Computed values

When a neutral Ti interstitial in α-Ti [P63/mmc] (36-atom cell) is calculated with DFT-PBE, the maximum atomic displacement in the host lattice is 0.380 Å.
We ran DFT-PBE on the (10-10) surface of WN [P63mc, No. 186] (5.0-Å-thick slab) (remark: doubtful) and found that its density of states N(E) averaged over approximately E_F ± 0.4 eV is 0.790 states/eV per atom.
When a neutral O vacancy (site 4 of 9) in wollastonite (CaSiO3) [P-1] (30-atom cell) is calculated with DFT-r2SCAN, the average nearest-neighbor outward relaxation at the defect site is -0.136 Å and the maximum atomic displacement in the host lattice is 0.149 Å.
We ran DFT-PBEsol on the (11-20) surface of Ti2InC MAX phase (6.2-Å-thick slab) and found that its density of states N(E) averaged over approximately E_F ± 0.2 eV is 0.861 states/eV per atom.
Experiment gives Rb3Sb (cubic, Li3Bi type, Fm-3m) a band gap of 1.0 eV (p-type). We ran PW91 on the (0001) surface of hexagonal Rb3Sb [P63/mmc] (5.6 Å film) and found that its computed band gap is 0.63 eV.
We ran PBE+D3(BJ) on the neutral In self-interstitial (In(i)) in InGa2Al3N6 [P3m1, No. 156] (36-atom supercell, elemental reference states) (remark: doubtful: it includes the strain energy of another functional's geometry) and found that its ΔE_f is 7.00 eV.
We ran DFT (LDA) on the (11-20) surface of AlCu [R-3m, No. 166] (5.5-Å-thick slab) (remark: doubtful: it includes the strain energy of another functional's geometry) and found that its γ_surf is 1.42 J/m².
When a neutral Gd-site vacancy (VGd) in GdScFe4 [F-43m, No. 216] (24-atom supercell, elemental reference states) is calculated with SevenNet-l3i5 (machine-learned potential) (remark: not the ground state), the ΔE_f is 2.24 eV.
We ran DFT-PBE on HfW3O8 [Pmmm, No. 47] and found that its density of states N(E) averaged over approximately E_F ± 0.4 eV is 0.455 states/eV per atom.
We ran DFT-r2SCAN on the (010) surface of HfTa2NbC4 [C2/m, No. 12] (6.3-Å-thick slab) and found that its γ_surf is 3.51 J/m².
When the (101) surface of KFe2As2 [I4/mmm] (3.6 Å film) is calculated with DFT (LDA), the total magnetic moment per atom is 0.86 μB/atom.
We ran DFT-PBEsol on a neutral Au-site vacancy (VAu) in AuZn [P63/mmc, No. 194] (32 atoms/cell) and found that its average nearest-neighbor outward relaxation at the defect site is -0.140 Å and its maximum atomic displacement in the host lattice is 0.162 Å.
We ran MACE-MPA-0 (machine-learned potential) on a neutral Zn-site vacancy (VZn) (site 5 of 6) in Zn2SeTe [P3m1, No. 156] (36-atom supercell, elemental reference states) and found that its ΔE_f is 2.13 eV.
We ran PET-MAD-S 1.6 (machine-learned potential) on the (001) surface of CaCl2-type CaBr2 [Pnnm] (8.6 Å film) and found that its γ_surf is 0.37 J/m².
We ran DFT-PBE on Ga4As3P [P-43m, No. 215] and found that its average volume per atom is 23.0 Å^3/atom.
When the (100) surface of CoFe [Cmmm, No. 65] (5.6-Å-thick slab) is calculated with DFT-PBEsol, the γ_surf is 2.90 J/m².